Calculated properties

crystal; space group; system; method; remark; result
HfN; #225; Cl bound to the N vacancy, Cl coordination: 6 Hf + 12 N, incl. E_f of the N vacancy, μ_Cl from Cl2(g), μ_N from elemental N; RPBE on rescaled r²SCAN geometries; not checked against measurements; "heat of solution without zero-point correction 5.10 eV; solution energy with zero-point vibrational energy (ZPVE) evaluated at the r2SCAN level 5.14 eV"
NbSi2; P6222; interstitial Ni; r²SCAN; not checked against measurements; solution energy of Ni relative to bulk Ni 0.84 eV
Ti2N; #136; phosphorus interstitial, ground-state site, P displaces host N from its site, 6-fold Ti coordination, ejected N off the lattice, P from gaseous P2; PBEsol on rescaled r²SCAN geometries; "not checked against measurements; the lowest interstitial has a host atom off its site, which may take a high barrier to reach; in the undisturbed crystal it would dissolve less, bind to vacancies more strongly and perhaps move faster"; "heat of solution without zero-point correction -0.47 eV; solution energy with zero-point vibrational energy (ZPVE) evaluated at the r2SCAN level -0.41 eV"
extra Ir atom in amorphous sp²-bonded BN; -; total charge +1, EF halfway between the band edges, sample mean over cells with the metal at each cell's lowest-energy site; HSE06 on r²SCAN geometries; "not checked against measurements; the glass is a bond-switching model; the guest binds to a flaw of the glass in some cells; the glass settled further in some cells"; E_sol (ref. free Ir atom) -3.82 eV
TiSi2; Cmcm; Li on Si's site, the lowest of the inequivalent sites; optB86b-vdW on r²SCAN geometries; not checked against measurements; dissolution energy of Li with elemental bulk Li and Si as reference states 0.16 eV
CoSi2; #225; cadmium dopant on a cobalt site; PBEsol on r²SCAN geometries; not checked against measurements; dissolution energy of Cd with elemental bulk Cd and Co as reference states 3.94 eV
NiSi; #62; beryllium dopant on a silicon site, chemical potentials bounded by the elemental phases or spontaneous vacancy formation, competing compounds not considered; PBEsol on r²SCAN geometries; not checked against measurements; "Be impurity formation energy in the Ni-rich limit, referenced to bulk Be -0.57 eV; Be impurity formation energy in the Si-rich limit, referenced to bulk Be 0.61 eV"
TaN; #189; iridium dopant on a tantalum site, most stable of the symmetry-inequivalent sites, chemical-potential limits from the pure elements or the onset of spontaneous vacancies, other compounds neglected; optB86b-vdW on r²SCAN geometries; "not checked against measurements; may not be converged with the cell's size"; "Ir impurity formation energy in the Ta-rich limit, referenced to bulk Ir 3.83 eV; Ir impurity formation energy in the N-rich limit, referenced to bulk Ir 1.15 eV"
Ta4N3; #139; aluminum dopant on a tantalum site, vacancy-ordered rock-salt structure, lowest-energy inequivalent site; optB86b-vdW on r²SCAN geometries; not checked against measurements; dissolution energy of Al with elemental bulk Al and Ta as reference states 0.85 eV
TiC; #225; indium dopant on a carbon site; r²SCAN; not checked against measurements; heat of solution of indium (references: bulk In, diamond-phase carbon) 6.34 eV
Al2Au; #225; beryllium dopant on a gold site, chemical potentials bounded by the elemental phases or spontaneous vacancy formation, competing compounds not considered; RPBE on r²SCAN geometries; not checked against measurements; "Be impurity formation energy in the Au-rich limit, referenced to bulk Be 1.65 eV; Be impurity formation energy in the Al-rich limit, referenced to bulk Be 0.39 eV"
HfB2; #191; N bound to the B vacancy, N 2-fold coordinated to B, vacancy creation included, N from NH3 precursor giving off H2, B removed to its elemental phase; r²SCAN+rVV10 on rescaled r²SCAN geometries; not checked against measurements; "heat of solution without zero-point correction 4.66 eV; solution energy with zero-point vibrational energy (ZPVE) evaluated at the r2SCAN level 4.21 eV"